First-principles data

* CuRh₄Hf₅ (P4/mmm, No. 123), (110) surface, 9.2 Å thick: HSE06 (remark: doubtful: it includes the strain energy of another functional's geometry) surface energy 1.54 J/m²
* Cu₂ScCaGe₂ (P-3m1, No. 164), (11-20) surface, 4.2 Å thick: r2SCAN+SOC (remark: doubtful: it includes the strain energy of another functional's geometry) surface energy 1.33 J/m²
* Ti3CrRu4 (P4/mmm), (110) surface, 10.7 Å film: PET-OMat-S (machine-learned potential) surface energy 2.40 J/m²
* Fe₂ThGe₂ (I4/mmm, No. 139), (101) surface, 11.3 Å thick: HSE06 (remark: doubtful: it includes the strain energy of another functional's geometry) surface energy -0.67 J/m²
* Al₂Ir₃Mo (P4/mmm, No. 123), (110) surface, 6.1 Å thick: HSE06 (remark: doubtful: it includes the strain energy of another functional's geometry) surface energy 2.84 J/m²
* Ti4SnC2Se (P-6m2), (11-20) surface, 4.8 Å film: PET-OMat-S (machine-learned potential) surface energy 1.87 J/m²
* Ag2Cu3 (P4/mmm), (100) surface, 9.8 Å film: r²SCAN surface energy 1.39 J/m²
* CdZn2Se2Te (P3m1), (11-20) surface, 6.3 Å film: r²SCAN surface energy 0.35 J/m²
* GaAg₂BO₄ (I-4, No. 82), (100) surface, 7.3 Å thick: r²SCAN surface energy 1.31 J/m²
* LaAu2ZnAl (I-4m2), (100) surface, 8.4 Å film: MS-PBEl (remark: doubtful: it includes the strain energy of another functional's geometry) surface energy 1.13 J/m²
* Zr₂Si (I4/mmm, No. 139), (001) surface, 7.6 Å thick: HSE06 (remark: doubtful: it includes the strain energy of another functional's geometry) surface energy 1.92 J/m²
* ScZr2Co (Pnma), (100) surface, 9.2 Å film: HSE06 (remark: doubtful: it includes the strain energy of another functional's geometry) surface energy 1.83 J/m²
* Ir₂Si (Pnma, No. 62), (001) surface, 3.8 Å thick: SevenNet-l3i5 (machine-learned potential) surface energy 2.21 J/m²
* Ti2GaC (R-3m), (11-20) surface, 4.6 Å film: PET-MAD-S 1.6 (machine-learned potential) surface energy 2.65 J/m²
* Mg4NiCu (P4/mcc), (101) surface, 8.0 Å film: r²SCAN surface energy 1.09 J/m²
* Cr₃WV₂ (Cmmm, No. 65), (100) surface, 6.2 Å thick: r²SCAN surface energy 3.45 J/m²
* GaPt₂CaSi (P4/nmm, No. 129), (100) surface, 4.1 Å thick: HSE12s (remark: doubtful: it includes the strain energy of another functional's geometry) surface energy 1.06 J/m²
* Ga₂Co₅Mn (I4/mmm, No. 139), (100) surface, 6.0 Å thick: GGA-PBEsol surface energy 2.08 J/m²
* AlFeCrHf (F-43m, No. 216), (110) surface, 6.5 Å thick: GGA-PBEsol surface energy 2.48 J/m²
* CaBa₅ (P-62m, No. 189), (10-10) surface, 19.1 Å thick: HSE12s (remark: doubtful: it includes the strain energy of another functional's geometry) surface energy 0.33 J/m²
* Sc₂N (P6₃mc, No. 186), (11-20) surface, 8.0 Å thick: r2SCAN+D3(BJ) (remark: doubtful: the cells may differ in a second way, such as a distortion that only some of them made, so their differences needn't come from the stated change) surface energy 1.99 J/m²
* Pd₃Mo (R-3m, No. 166), (11-20) surface, 4.1 Å thick: PET-OMat-S (machine-learned potential) surface energy 1.71 J/m²
* NiCo (P-3m1, No. 164), (10-11) surface, 4.1 Å thick: r²SCAN surface energy 2.80 J/m²
* BaPdCuGa (R3m), (11-20) surface, 6.6 Å film: r²SCAN surface energy 0.82 J/m²
* ordered Cd₀.₂₅Zn₀.₇₅S (R3m, No. 160), (11-20) surface, 5.8 Å thick: GGA-PBEsol surface energy 0.47 J/m²
* Cd3S2Te (P3m1), (11-20) surface, 4.3 Å film: r2SCAN+rVV10 surface energy 0.37 J/m²
* Bi₂SnGa₂ (I4/mmm, No. 139), (101) surface, 7.5 Å thick: PBEsol+D3 (remark: doubtful: it includes the strain energy of another functional's geometry) surface energy 0.62 J/m²
* ordered AlP₀.₈As₀.₂ (Cm, No. 8), (010) surface, 3.9 Å thick: TM (remark: doubtful: it includes the strain energy of another functional's geometry) surface energy 0.83 J/m²
* In₂NbHf₅ (I4/mmm, No. 139), (100) surface, 8.7 Å thick: HSE06 (remark: doubtful: it includes the strain energy of another functional's geometry) surface energy 1.75 J/m²
* SrCaHgAs2 (Cmc21), (100) surface, 8.7 Å film: HSE06 surface energy 0.85 J/m²
* BaSI (C2/m, No. 12), (010) surface, 9.5 Å thick: r²SCAN surface energy 0.29 J/m²
* Hg3Se2Te (Cc), (010) surface, 13.3 Å film: GGA-PBEsol surface energy 0.18 J/m²